Calculated properties

Ag2InAlTe4 in I-4 by r2SCAN+rVV10 → ΔHf -0.36 eV atom⁻¹
Au0.508Cu0.492 in Fm-3m, chemically disordered alloy by r²SCAN → ΔHf -0.01 eV atom⁻¹
CuGaSe1.25S0.75 in I-42d, chemically disordered alloy by r²SCAN → ΔHf -0.62 eV atom⁻¹
ordered CdTe0.5Se0.5 in I-42d by r2SCAN+rVV10 → ΔHf -0.61 eV atom⁻¹
HfTa3C4 in Pm-3m by r²SCAN → ΔHf -0.80 eV atom⁻¹
TiNb5C4 (titanium niobium carbide) in C2/m by r²SCAN → ΔHf -0.66 eV atom⁻¹
Mn2FeWO6 (manganese iron tungsten oxide) in P1 by r2SCAN+U → ΔHf -2.01 eV atom⁻¹
LuNi0.375V0.625O3 in Pnma, chemically disordered alloy by r2SCAN+U → ΔHf -3.04 eV atom⁻¹
SrGe0.5Nb0.5O3 in Pm-3m, chemically disordered alloy by r²SCAN → ΔHf -2.75 eV atom⁻¹
LaAs0.75V0.25O4 in P2_1/c, chemically disordered alloy by r²SCAN → ΔHf -2.77 eV atom⁻¹
copper(II) hexafluorozirconate in P-1 by r²SCAN → ΔHf -3.17 eV atom⁻¹
P2Se in P2_1/m by r2SCAN+rVV10 → ΔHf -0.02 eV atom⁻¹